Calculated properties

compound	symmetry	functional	result
orthorhombic chromium(II) iodide	Cmc2<sub>1</sub>, No. 36	r2SCAN+U+rVV10	electron effective mass along a 0.69 m0; electron effective mass m<sub>e</sub>* along the c direction 9.3 m0; m<sub>e</sub>*[010] 24 m0
orthorhombic Rb<sub>2</sub>CaCuCl<sub>5</sub>	Cmc2<sub>1</sub>, No. 36	r2SCAN+rVV10	minimum copper–chlorine bond distance d<sub>min</sub> 2.25 Å; minimum calcium–chlorine bond distance d<sub>min</sub> 2.67 Å; minimum rubidium–chlorine bond distance d<sub>min</sub> 3.15 Å